Computed values

interstitial H near the Al2O3/In0.5Ga0.5As(110) interface, 0.1 Å into the In0.5Ga0.5As from interface 2, the lower (110) face of In0.5Ga0.5As against Al2O3, bonded to 1 As at charge +1, bonded to 1 Ga at charge -1; HSE06 (remark: one site in one model; one charge is only metastable; its depth differs with its charge; this method missed its lab check); transition level above valence band of In0.5Ga0.5As (+1/0): 1.20 eV; transition level below conduction band of In0.5Ga0.5As (+1/0): -0.68 eV; transition level above valence band of amorphous Al2O3 (+1/0): 4.47 eV; transition level below conduction band of amorphous Al2O3 (+1/0): 0.97 eV; transition level above valence band of In0.5Ga0.5As (+1/-1): 0.62 eV; transition level below conduction band of In0.5Ga0.5As (+1/-1): -0.10 eV